Computed values

Crystal	Symmetry	System	Method	Calculated bandgap energy [eV]	observed
TaInO<sub>4</sub>	Cmmm, No. 65	in the GaTaO<sub>4</sub> lattice	HISS	5.4	-
Al<sub>2</sub>GaInP<sub>4</sub>	P-42m, No. 111	-	GW (G₀W₀@r²SCAN)	2.2	-
Be<sub>3</sub>HgS<sub>2</sub>Se<sub>2</sub>	Pmm2, No. 25	(001) biaxial strain, ε<sub>∥</sub> = +1.6%, ε<sub>⊥</sub> = 0	HISS	2.7	-
half-Heusler GaPtTa	-	-	HSE06	1.6	-
Ni<sub>4</sub>ZrTi<sub>2</sub>Sb<sub>4</sub>	I-42m, No. 121	-	HSE06	1.0	-
2H-SiC	P6<sub>3</sub>mc, No. 186	applied [1-100]–[0001] shear of +1.5%	B3LYP	4.0	unstrained SiC (2H, P63mc): band gap 3.2 eV
CaBa<sub>3</sub>Te<sub>4</sub>	Cmmm, No. 65	(001) biaxial strain, ε<sub>∥</sub> = +2%, ε<sub>⊥</sub> = 0	r2SCAN	2.0	-
PtSnTiS<sub>6</sub>	P3m1, No. 156	applied [1-100]–[11-20] shear of +3.6%	HSE06+D3(BJ)	0.7	-
AuLaNaSb	F-43m, No. 216	-	r2SCAN	0.5	-
ZrSi<sub>2</sub>C<sub>3</sub>	Imm2, No. 44	-	mBEEF	0.8	-
TlAgNa<sub>2</sub>Cl<sub>6</sub>	R3, No. 146	-	LDA	0.6	-
Al<sub>2</sub>GaBP<sub>4</sub>	R3m, No. 160	-1.2% (0001) biaxial strain	HSE06	1.7	-
Pd<sub>8</sub>Te	I4/mmm, No. 139	-	r2SCAN	0.0	-
CdSnGeZnO<sub>4</sub>	Pm, No. 6	applied [010]–[001] shear of +4.5%	HSE06	1.7	-
SrCs<sub>2</sub>Se<sub>2</sub>O<sub>8</sub>	R-3m, No. 166	-	HSE06	6.2	-
GaPS2Se2	No. 5	-	TM	1.8	-